Heusler MnCo2Sn, arsenic incorporated on the manganese sublattice, 1 in every 8 substituted by optPBE-vdW -> near-Fermi-level density of states (DOS, window half-width ≈ 0.4 eV) 0.434 states/eV per atom, spin polarization P close to the Fermi level 34.63 %, net magnetic moment of the simulation cell (spin only) 38.11 μ_B, highest spin magnetic moment among all atomic sites 3.240 μ_B